Computed values

* gas-phase dissociative ionization e⁻ + GaMe2(NH2) → GaMe2 + NH2⁺ + 2 e⁻: B2GP-PLYP-D3(BJ)//ωB97X-D3(BJ) (remark: not checked against measurements) thermochemical threshold energy at 0 K 15.07 eV
* CoCl2⁻ + H2O⁺ ion-pair channel of gas-phase CoCl2(OH2) under electron impact: r²SCAN-D4//ωB97X-D3(BJ) (remark: not checked against measurements) thermochemical threshold energy at 0 K 10.51 eV
* gas-phase ion-pair formation e⁻ + In(allyl)2 → In(allyl)⁺ + allyl⁻ + e⁻: r²SCAN-D4//ωB97X-D3(BJ) (remark: not checked against measurements) thermochemical threshold energy at 0 K 6.75 eV
* F-loss channel forming ZrF(NH2)⁻ in DEA to gaseous ZrF2(NH2): B2GP-PLYP-D3(BJ)//ωB97X-D3(BJ) (remark: not checked against measurements) thermochemical threshold energy at 0 K 6.26 eV